Task: estimate the DFT-HSE06 result for Mo at the Al position in α-Al2O3 (net magnetization 0 μB (q = -3), 1 μB (q = -4), metastable geometry for q = -3) (remark: a lower electronic state was found; an unsure charge correction; such barriers missed their lab check, and real ones can be far lower).
Answer: height of the crossing point above the initial-state minimum in the configuration coordinate diagram, electron capture at q = -3 0.09 eV and Marcus barrier for electron capture in charge state -3 0.09 eV

Task: estimate the DFT-HSE06 result for Rh at the Si position in β-Si3N4 (charge -1, spin 1, about C1 symmetry, nucleus: Si with 4 N at 1.68 to 1.77 Å, 2.85 Å from the atom with the most spin) (remark: the isotropic part lacks core polarization).
Answer: isotropic ²⁹Si hyperfine parameter A_iso 4.47 MHz and anisotropic part b of the silicon-29 hyperfine interaction (where A∥ = a + 2b) -0.73 MHz

Task: estimate the r2SCAN on r2SCAN+rVV10 geometries result for reacted HCOOH (split into CHO2 (on Hf) and H (on O)) on bare monoclinic HfO2(001) (coverage 0.95 per nm²) (remark: the surface is metastable, as it has a lower form; other products may be lower).
Answer: E_vac(with adsorbate) − E_vac(without adsorbate) -0.38 eV

Task: estimate the HISS + one-dimensional multiphonon theory with HSE06 coupling result for P on Si's site next to interstitial H in alpha-quartz SiO2 [P3221] (net spin 1 μB at charge -1 and 0 μB at charge -2, in a metastable form at charge -1) (remark: one charge is never the lowest (negative U); the pair isn't bound at some charges; the repulsion is overstated; such values missed their lab check badly, and real capture can be far faster).
Answer: direct multiphonon electron capture cross-section at 300 K, charge state -1 7.3e-24 cm²

Q: What does RPBE//rev-vdW-DF2 give for the reaction CH3OH* → CH3O* + H* on Ir(111) precovered with 3.9 CO per nm² (1.03 nm² cell) (remark: not checked against measurements)?
A: The reaction energy at infinite separation of the adsorbed species is 0.45 eV.

Q: What does BEEF-vdW on rev-vdW-DF2 geometries give for an ordered monolayer of the phosphonic acid C6H7O3P (R-PO(OH)2 → RPO3H* + ½ H2, R = phenyl) on pristine (111) facet of Pt (grafting density 3.75 molecules/nm², 1 per simulation cell) (remark: this kind of calculation missed its lab check; such changes were mostly too negative)?
A: The work function shift ΔΦ on coating is -1.76 eV.

Task: estimate the RPBE//rev-vdW-DF2 result for BH3 adsorbed on I-precovered Mo(321) with 6.3 I atoms per nm² (surface cell area 1.11 nm²) (remark: the same calculation in rev-vdW-DF2 missed its lab check on clean surfaces).
Answer: binding energy to the surface (negative if bound) -1.60 eV and coverage-induced change in adsorption energy from the clean surface (positive if weaker) 0.69 eV

Q: What does r2SCAN+rVV10 give for a surface W atom (bonded to 2 O and 10 W, and to N of the adsorbate; 1.1 Å below the adsorbate-free surface's top heavy atom) beside the adsorbed product of the step NH3 → NH2* + H* (NH3 dissociates at a bond to H) on W(110) slab with a p(2×1) array of O adatoms in threefold-coordinated hollows (½ monolayer) (coverage = 0.88/nm2) (remark: the product may have lower forms)?
A: The length of the shortest tungsten–oxygen bond is 2.05 angstrom, the largest bond length d(W–O) is 2.13 angstrom, the smallest bonded W–W distance is 2.64 angstrom, the longest W–W bond length is 3.22 angstrom and the surface–adsorbate W–N bond length is 2.15 angstrom.

Task: estimate the DD-PBE0 on HSE06 geometries result for Ga on Al's site next to Zn on Al's site in wurtzite AlN [P63mc] (charge 0, spin 1/2, about Cs symmetry, nucleus: N with 3 Al at 1.90 Å and 1 Zn at 2.21 Å, with the most spin).
Answer: isotropic hyperfine parameter A_iso of ¹⁴N 17.4 MHz, nitrogen-14 anisotropic hyperfine parameter (A∥ − a)/2 29.0 MHz, ¹⁴N nuclear quadrupole coupling constant 5.26 MHz and atomic spin population (Voronoi partitioning) 0.603 electrons

Task: estimate the DD-RSH-CAM result for Cd at the Hf position in ordered Hf0.5Zr0.5O2 [Cmmm, orthorhombic].
Answer: double donor level (2+/+) above Ev 1.23 eV, double donor level (2+/+) below Ec 5.29 eV, transition level (+/−) above Ev 1.48 eV, transition level (+/−) below Ec 5.05 eV, double acceptor level (−/2−) above Ev 1.68 eV and double acceptor level (−/2−) below Ec 4.84 eV